First-principles data

Q: What does HSE06 on r²SCAN geometries give for Mg-substituted 4H-SiC (P63mc, 2.78% of C atoms replaced, dopant density 1.3×10²¹ cm⁻³) (periodic array of neutral dopants, site beside 4 Si (quasi-cubic), at the undoped r2SCAN lattice, site symmetry 1, no spin-orbit coupling) (remark: not checked against measurements; another form is close in energy, and other methods may prefer it)?
A: The doping shift of the fourth-lowest component of the split conduction band edge is 0.430 eV and the spectral weight of the fourth-lowest level into which the conduction band edge splits is 23 %.